DFT results

At the TM level, Zr3AlS in Cmcm, no. 63 shows a density of states within about 0.4 eV of the Fermi level of 0.689 states/eV per atom.
According to r2SCAN, Mg3La4Co2 in P2/m, no. 10 has a lattice constant a of 8.118 Å, a lattice constant b of 3.729 Å and a lattice constant c of 8.914 Å.
According to N12, MnNi2Ga3 in P4/mmm, no. 123 has a net magnetic moment of 0.37 μB/atom.
At the PBEsol level, the (100) facet of Pu2Rh2In in P4/mbm, no. 127 (7.4 Å film) shows a net magnetic moment of 2.04 μB/atom.
According to r2SCAN, Li substituting for Al in Ti3AlC2 in P63/mmc (1 in 8) has a density of states within about 0.4 eV of the Fermi level of 0.363 states/eV per atom.
According to PBEsol, TaNbN in P-3m1 has a bulk modulus of 270 GPa.
According to PET-MAD-S 1.6 (machine-learned potential), Mg2Ga2Al3 in C2/m (remark: without LO-TO splitting) has a highest zone-center phonon frequency of 320 cm-1.
At the optB88-vdW level, ScZr3Cu4 in P4/mmm, no. 123 shows a density of states within about 0.2 eV of the Fermi level of 1.137 states/eV per atom.